Computed values

Formula  Space group  Case  Method  Remark  Result
IrMgRuTa  F-43m  -  PBEsol  -  longitudinal speed of sound in a polycrystal 5.378 km/s; transverse speed of sound in a polycrystal 3.004 km/s; elastic Debye temperature 404.2 K
Cu2Rh  C2/m  -  LDA  -  volume 11.9 Å³ per atom
SeSi2TeZr2  P4mm  biaxially strained by +2% in the (110) plane  HSE06  -  volume 21.0 Å³ per atom
Na4Ni5Pd  Cm  -  PET-OMat-S (machine-learned potential)  -  energy of formation 0.29 eV per atom
AuLaSi2  R-3m  -  r2SCAN+rVV10  -  density of states within about 0.2 eV of the Fermi level 0.165 states/eV per atom; mean Fermi velocity 4.990 10⁵ m/s
Al3AsGaP3  Pm  -  DD-RSH-CAM  -  calculated smallest direct gap 2.377 eV
CSi3  R3m  at a pressure of 5 GPa  GFN1-xTB (tight binding)  -  volume 15.6 Å³ per atom
CdLiNaO2  C2/m  -  LDA  -  calculated smallest direct gap 1.047 eV
Hf2PtNiGe2  R3m  -  CAM-B3LYP  -  lowest optical phonon at the zone centre (negative if imaginary) 90.30 cm⁻¹
Ni2V3  I4/mmm  -  PET-OMat-S (machine-learned potential)  -  elastic constant C11 318.0 GPa; elastic constant C12 125.8 GPa; elastic constant C13 135.8 GPa; elastic constant C33 301.8 GPa; elastic constant C44 82.72 GPa
CNTaTi3  Imm2  -  r2SCAN+SOC  -  density of states within about 0.2 eV of the Fermi level 0.414 states/eV per atom
Ga2MgSe2Te2  P1  -  PBEsol  -  static permittivity 11.1
Sn3InO  Pm-3m  +2% biaxial strain in the (001) plane, other dimensions held  SevenNet-l3i5 (machine-learned potential)  -  lowest optical phonon at the zone centre (negative if imaginary) -269.6 cm⁻¹
BaHgNaSb  F-43m  -  r2SCAN+rVV10  -  energy of formation -0.80 eV per atom
Rb2WO2F4  C2/m  on the lattice of K2WO2F4  PBEsol  -  lowest optical phonon at the zone centre (negative if imaginary) 65.56 cm⁻¹; mean electronic relative permittivity 2.798; long-wavelength refractive index (mean over directions) 1.673
GaMg4Pd  I422  -  revTPSS  -  calculated band gap 0.00 eV
Fe2GeMn4Si  P-4m2  at a pressure of 16 GPa  SCAN+rVV10  doubtful  density of states within about 0.2 eV of the Fermi level 0.327 states/eV per atom; spin polarisation near the Fermi level 99.42 %; largest spin moment on one atom 2.885 μB
O4PbSi  I-4  -  HSE06  -  density 4.464 g/cm³; mean distance to the nearest neighbour 1.695 Å; lattice constant a 5.355 Å; lattice constant c 7.764 Å; mean distance from the Pb site to its 4 nearest neighbours 2.030 Å
InGa3N4  Amm2  +2% biaxial strain in the (001) plane  PBEsol  -  energy relative to the unstrained cell 5.852 meV/atom; mean in-plane stress, positive in tension 3.986 GPa
BiK3Se4  Cmmm  -  HSE06  -  lowest optical phonon at the zone centre (negative if imaginary) 33.55 cm⁻¹
AlAsGaSb  Pmc21  biaxially strained by +0.5% in the (100) plane  HSE06  -  lattice constant a 4.167 Å; lattice constant b 7.259 Å; lattice constant c 6.906 Å; density 4.664 g/cm³; mean distance to the nearest neighbour 2.522 Å; shortest distance from Sb to its first shell of neighbours 2.638 Å
Rh9Ta2Zr  P-3m1  -  r2SCAN+SOC  -  density of states within about 0.4 eV of the Fermi level 0.634 states/eV per atom; energy of mixing from TaRh3 and ZrRh3 in the Pm-3m structure -5.357 meV/atom
AgS3Ta  Cmcm  -  BLYP  -  density of states within about 0.2 eV of the Fermi level 0.030 states/eV per atom
Al2Ga2N3P  Cmm2  -  SCAN  doubtful: it includes the strain energy of another functional's geometry  energy of formation -0.77 eV per atom